Relaxed structures from a DFT study of these cases:
- Pd in place of one Si atom in the top plane of the Si-terminated PtSi(011) surface; axes b < a < c
- Pd in place of one Si atom 1.9 Å below the Si-terminated PtSi(011) surface; axes b < a < c
- Pd in place of one Si atom 3.1 Å below the Si-terminated PtSi(011) surface; axes b < a < c
- Pd in place of one Si atom 5.1 Å below the Si-terminated PtSi(011) surface; axes b < a < c

They can include metastable forms, forms that only their symmetry keeps from distorting, and reference structures, such as a clean host or a free molecule. Many lattices were held, and may come from another functional. Learned potentials proposed many of the starting structures, and made any amorphous part.

A slab (1 Pd, 32 Pt and 31 Si atoms), relaxed in rev-vdW-DF2 with the first 20 atoms held:
64
Lattice="8.9815 0 0 -1.863 8.7861 0 0 0 24.9" pbc="T T F"
Si 0.197 2.176 5.5
Si 5.962 3.749 5.5
Si 3.756 6.569 5.5
Si 0.54 8.143 5.5
Pt 2.426 1.629 6.359
Pt 6.959 1.682 6.359
Pt 5.985 6.022 6.359
Pt 1.537 6.075 6.359
Pt -0.69 4.241 6.709
Pt 3.758 4.189 6.709
Pt -1.664 8.582 6.709
Pt 2.869 8.634 6.709
Si 4.755 2.121 7.567
Si 1.539 3.695 7.567
Si -0.667 6.514 7.567
Si 5.098 8.088 7.567
Si 1.659 0.991 8.597
Si 7.425 2.565 8.597
Si 5.218 5.384 8.597
Si 2.002 6.958 8.597
Pt 3.851 0.464 9.524
Pt 8.402 0.517 9.534
Pt 2.973 4.904 9.502
Pt 7.424 4.868 9.501
Pt 5.197 3.04 9.789
Pt 0.727 3.072 9.791
Pt -0.233 7.441 9.813
Pt 4.279 7.466 9.788
Si 6.167 0.954 10.627
Si 2.971 2.561 10.629
Si 0.748 5.349 10.618
Si 6.531 6.965 10.634
Si 6.613 4.244 11.721
Si 3.422 5.831 11.719
Si -0.145 1.385 11.773
Si 1.182 8.63 11.755
Pt -0.16 3.696 12.598
Pt 4.387 3.759 12.587
Pt 3.42 8.109 12.615
Pt 2.137 1.932 12.784
Pt 6.603 1.872 12.809
Pt 1.208 6.265 12.786
Pt 5.724 6.328 12.805
Pt -1.007 8.173 12.788
Si 4.362 1.456 13.718
Si 2.113 4.169 13.713
Si -1.03 5.823 13.716
Si 5.696 8.584 13.778
Si 7.964 3.178 14.887
Si 4.746 4.76 14.865
Si 2.587 7.564 14.892
Si 1.091 0.246 15.286
Pt 0.383 6.94 15.44
Pt 5.605 2.636 15.559
Pt 1.263 2.669 15.61
Pt 4.799 7.095 15.57
Pt 3.44 0.837 15.828
Pt 7.836 0.998 15.791
Pt 2.546 5.196 15.808
Pt 6.999 5.169 15.769
Si 5.729 0.297 16.713
Si 3.492 3.141 16.735
Si 0.238 4.835 16.678
Pd 7.188 7.621 16.943

A slab (1 Pd, 32 Pt and 31 Si atoms), relaxed in rev-vdW-DF2 with the first 20 atoms held:
64
Lattice="8.9815 0 0 -1.863 8.7861 0 0 0 24.9" pbc="T T F"
Si 0.197 2.176 5.5
Si 5.962 3.749 5.5
Si 3.756 6.569 5.5
Si 0.54 8.143 5.5
Pt 2.426 1.629 6.359
Pt 6.959 1.682 6.359
Pt 5.985 6.022 6.359
Pt 1.537 6.075 6.359
Pt -0.69 4.241 6.709
Pt 3.758 4.189 6.709
Pt -1.664 8.582 6.709
Pt 2.869 8.634 6.709
Si 4.755 2.121 7.567
Si 1.539 3.695 7.567
Si -0.667 6.514 7.567
Si 5.098 8.088 7.567
Si 1.659 0.991 8.597
Si 7.425 2.565 8.597
Si 5.218 5.384 8.597
Si 2.002 6.958 8.597
Pt 3.862 0.478 9.536
Pt 8.396 0.527 9.528
Pt 2.983 4.915 9.52
Pt 7.407 4.859 9.55
Pt -0.211 7.427 9.721
Pt 5.202 3.041 9.796
Pt 0.716 3.079 9.793
Pt 4.284 7.479 9.809
Si 2.977 2.59 10.612
Si 0.746 5.356 10.631
Si 6.514 6.932 10.633
Si 6.167 0.96 10.66
Si 3.405 5.863 11.75
Si -0.132 1.423 11.796
Si 6.599 4.257 11.775
Si 1.169 8.684 11.771
Pt -1.07 8.007 12.351
Pt -0.179 3.724 12.66
Pt 4.383 3.818 12.657
Pt 3.379 8.148 12.666
Pt 6.594 1.881 12.838
Pt 2.149 2.019 12.755
Pt 1.197 6.276 12.809
Pt 5.662 6.342 12.877
Si -1.021 5.884 13.727
Si 4.327 1.493 13.752
Si 2.079 4.199 13.812
Si 5.829 8.652 13.794
Pd 1.015 0.414 14.732
Si 4.739 4.837 14.914
Si 2.49 7.627 14.944
Si 7.96 3.164 14.989
Pt 5.618 2.741 15.585
Pt 0.312 6.912 15.632
Pt 4.774 7.152 15.644
Pt 1.251 2.86 15.74
Pt 6.986 5.295 15.821
Pt 3.437 0.909 15.854
Pt 2.58 5.318 15.881
Pt 7.67 0.962 15.979
Si 7.102 7.722 16.286
Si 5.553 0.367 16.817
Si 3.499 3.204 16.756
Si 0.255 4.792 16.778

A slab (1 Pd, 32 Pt and 31 Si atoms), relaxed in rev-vdW-DF2 with the first 20 atoms held:
64
Lattice="8.9815 0 0 -1.863 8.7861 0 0 0 24.9" pbc="T T F"
Si 0.197 2.176 5.5
Si 5.962 3.749 5.5
Si 3.756 6.569 5.5
Si 0.54 8.143 5.5
Pt 2.426 1.629 6.359
Pt 6.959 1.682 6.359
Pt 5.985 6.022 6.359
Pt 1.537 6.075 6.359
Pt -0.69 4.241 6.709
Pt 3.758 4.189 6.709
Pt -1.664 8.582 6.709
Pt 2.869 8.634 6.709
Si 4.755 2.121 7.567
Si 1.539 3.695 7.567
Si -0.667 6.514 7.567
Si 5.098 8.088 7.567
Si 1.659 0.991 8.597
Si 7.425 2.565 8.597
Si 5.218 5.384 8.597
Si 2.002 6.958 8.597
Pt 8.396 0.521 9.518
Pt 2.967 4.908 9.512
Pt 7.417 4.863 9.528
Pt 3.853 0.465 9.552
Pt 5.182 3.041 9.786
Pt 0.728 3.072 9.807
Pt -0.218 7.439 9.754
Pt 4.287 7.46 9.793
Si 6.165 0.957 10.622
Si 0.743 5.355 10.629
Si 6.545 6.975 10.646
Si 2.963 2.556 10.663
Si 6.597 4.242 11.735
Si 3.394 5.833 11.735
Si -0.152 1.403 11.769
Si 1.156 8.636 11.776
Pt -0.167 3.698 12.617
Pt 4.357 3.761 12.602
Pt -1.08 8.091 12.571
Pt 3.42 8.122 12.585
Pt 2.109 1.904 12.817
Pt 6.59 1.89 12.802
Pt 1.192 6.28 12.816
Pt 5.682 6.313 12.827
Si 4.347 1.447 13.701
Si -1.031 5.851 13.705
Si 5.733 8.603 13.716
Si 2.08 4.153 13.755
Si 7.966 3.157 14.899
Si 4.747 4.797 14.861
Si 2.516 7.592 14.867
Pt 5.645 2.693 15.544
Pt 0.246 6.982 15.523
Pt 4.796 7.112 15.622
Pt 1.21 2.743 15.672
Pt 3.5 0.852 15.817
Pt 7.844 0.896 15.792
Pt 7.002 5.241 15.802
Pt 2.561 5.286 15.803
Si 7.043 7.572 16.494
Si 5.679 0.385 16.732
Si 3.466 3.153 16.709
Si 0.303 4.792 16.701
Pd 1.273 0.457 17.146

A slab (1 Pd, 32 Pt and 31 Si atoms), relaxed in rev-vdW-DF2 with the first 20 atoms held:
64
Lattice="8.9815 0 0 -1.863 8.7861 0 0 0 24.9" pbc="T T F"
Si 0.197 2.176 5.5
Si 5.962 3.749 5.5
Si 3.756 6.569 5.5
Si 0.54 8.143 5.5
Pt 2.426 1.629 6.359
Pt 6.959 1.682 6.359
Pt 5.985 6.022 6.359
Pt 1.537 6.075 6.359
Pt -0.69 4.241 6.709
Pt 3.758 4.189 6.709
Pt -1.664 8.582 6.709
Pt 2.869 8.634 6.709
Si 4.755 2.121 7.567
Si 1.539 3.695 7.567
Si -0.667 6.514 7.567
Si 5.098 8.088 7.567
Si 1.659 0.991 8.597
Si 7.425 2.565 8.597
Si 5.218 5.384 8.597
Si 2.002 6.958 8.597
Pt 3.848 0.468 9.537
Pt 8.393 0.523 9.506
Pt 2.967 4.901 9.496
Pt 7.414 4.852 9.504
Pt 5.189 3.021 9.806
Pt 0.735 3.071 9.812
Pt -0.217 7.441 9.776
Pt 4.301 7.459 9.751
Si 0.739 5.359 10.623
Si 6.547 6.959 10.626
Si 6.133 0.932 10.681
Si 2.984 2.555 10.703
Si -0.174 1.462 11.713
Si 6.573 4.255 11.717
Si 3.399 5.768 11.711
Si 1.251 8.766 11.868
Pt 3.461 8.004 12.454
Pt -0.194 3.812 12.598
Pt 4.357 3.778 12.625
Pt -1.033 8.153 12.574
Pt 1.958 1.941 12.808
Pt 6.695 1.937 12.784
Pt 1.197 6.278 12.809
Pt 5.731 6.323 12.81
Si 2.134 4.168 13.702
Si -1.033 5.893 13.717
Si 5.634 8.608 13.657
Pd 4.379 1.244 13.989
Si 2.447 7.671 14.767
Si 1.199 0.471 14.888
Si 7.885 3.253 14.896
Si 4.738 4.776 14.881
Pt 1.158 2.792 15.615
Pt 0.245 7.106 15.561
Pt 4.739 7.147 15.581
Pt 7.887 0.921 15.746
Pt 2.472 5.335 15.759
Pt 6.97 5.378 15.818
Pt 5.706 2.803 15.855
Si 5.524 0.456 16.326
Pt 3.165 0.923 16.335
Si 3.424 3.26 16.674
Si 0.219 4.841 16.718
Si 7.014 7.669 16.706

A slab (1 Pd, 32 Pt and 31 Si atoms), relaxed in rev-vdW-DF2 with the first 20 atoms held:
64
Lattice="8.9815 0 0 -1.863 8.7861 0 0 0 24.9" pbc="T T F"
Si 0.197 2.176 5.5
Si 5.962 3.749 5.5
Si 3.756 6.569 5.5
Si 0.54 8.143 5.5
Pt 2.426 1.629 6.359
Pt 6.959 1.682 6.359
Pt 5.985 6.022 6.359
Pt 1.537 6.075 6.359
Pt -0.69 4.241 6.709
Pt 3.758 4.189 6.709
Pt -1.664 8.582 6.709
Pt 2.869 8.634 6.709
Si 4.755 2.121 7.567
Si 1.539 3.695 7.567
Si -0.667 6.514 7.567
Si 5.098 8.088 7.567
Si 1.659 0.991 8.597
Si 7.425 2.565 8.597
Si 5.218 5.384 8.597
Si 2.002 6.958 8.597
Pt 3.967 0.531 9.279
Pt 8.385 0.551 9.536
Pt 7.404 4.838 9.516
Pt 2.938 4.925 9.507
Pt -0.262 7.434 9.714
Pt 0.769 3.081 9.826
Pt 5.159 3.068 9.826
Pt 4.314 7.454 9.78
Si 6.113 0.94 10.646
Si 0.724 5.41 10.642
Si 2.956 2.337 10.743
Si 6.544 6.96 10.667
Pd 3.006 0.003 11.699
Si 6.519 4.244 11.71
Si 3.303 5.876 11.725
Si -0.184 1.46 11.766
Pt -0.278 3.753 12.611
Pt 4.266 3.788 12.58
Pt 3.564 8.1 12.597
Pt -1.253 8.16 12.69
Pt 6.531 1.938 12.837
Pt 5.658 6.234 12.843
Pt 1.124 6.272 12.851
Pt 1.949 2.078 13.006
Si 4.239 1.35 13.498
Si 2.044 4.271 13.75
Si -1.088 5.855 13.726
Si 5.614 8.595 13.741
Si 2.43 7.588 14.794
Si 1.117 0.441 14.891
Si 7.875 3.212 14.919
Si 4.665 4.786 14.876
Pt 5.6 2.676 15.59
Pt 0.168 7.069 15.584
Pt 4.714 7.133 15.598
Pt 3.383 0.932 15.713
Pt 1.148 2.757 15.726
Pt 7.837 0.908 15.815
Pt 2.419 5.305 15.823
Pt 6.911 5.307 15.816
Si 5.575 0.38 16.69
Si 3.423 3.211 16.721
Si 6.961 7.611 16.738
Si 0.166 4.807 16.789
